First-principles data

Compound & Symmetry & Case & Functional & Remark & Result \\
\hline
ordered In0.6Ga0.4Sb & Cm, monoclinic & V_Sb (q = 0) defect (next to 1 Ga and 3 In), supercell size: 30 atoms & r2SCAN & - & average outward breathing displacement of the defect's nearest neighbours -0.298 angstrom; max. displacement of host atoms 0.936 angstrom \\
HfO4Zn2 & Pbam, orthorhombic & (010) slab, thickness t = 4.8 Å & TASK & - & EA 1.33 eV \\
Cl4F2MoNa2 & C2/m, monoclinic & - & LDA & doubtful: it includes the strain energy of another functional's geometry & enthalpy of formation -2.10 eV atom⁻¹ \\
Mg6O8Ti & Fm-3m, cubic & V_O (q = 0) defect (6-fold site), supercell size: 30 atoms & r2SCAN & - & average outward breathing displacement of the defect's nearest neighbours 0.016 angstrom; max. displacement of host atoms 0.020 angstrom \\
O8Ta2Zn3 & C2/c, monoclinic & Ga_Zn defect (site 2 of 2), 1-in-6 replacement & r2SCAN+D3(BJ)-ATM & - & substitution energy E_sub 1.36 eV \\
BaBr2HgO2Pb & Cm, monoclinic & (010) slab, thickness t = 10.3 Å & HSE06 & - & calculated smallest valence-to-conduction band gap at the same k-point 3.908 eV \\
AlInO8V2 & C2/m, monoclinic & - & GAM & - & hole effective mass (harmonic mean over directions) 2.131 m_0; Voigt–Reuss–Hill shear modulus 52.17 GPa; VRH-averaged elastic modulus E 131.6 GPa; Γ-point frequency of the computational cell's topmost phonon branch 912.5 cm-1; energy of mixing ΔE_mix (reference states: InVO4 and AlVO4, both in space group Cmcm) -3.282 meV atom⁻¹; Poisson's ratio (Hill) 0.261 \\
MgO3Zn2 & P-3m1, trigonal & (11-20) slab, thickness t = 4.5 Å & HSE06 & - & ionisation energy 5.25 eV \\
TaTe3 & P21/m & - & PET-MAD-S 1.6+D3(BJ) (machine-learned potential) & without LO-TO splitting & maximum zone-center phonon frequency (no LO-TO splitting) 194 cm-1 \\
Y2Sb & P4/nmm & - & PBEsol & - & average volume per atom 27.2 Å³ per atom \\
RuO2 & P42/mnm & S substituting for O, 1 in 16 & HSEsol & - & density of states N(E) averaged over approximately E_F ± 0.4 eV 0.256 states/eV per atom \\
Hf2ZrCr2N5 & R-3m & neutral Cr vacancy, 40-atom cell & PBEsol & doubtful & density of states N(E) averaged over approximately E_F ± 0.4 eV 0.337 states/eV per atom; spin polarization near the Fermi level 8.84 %; M_tot per cell 12.51 Bohr magnetons; largest local magnetic moment (spin contribution) 2.135 Bohr magnetons \\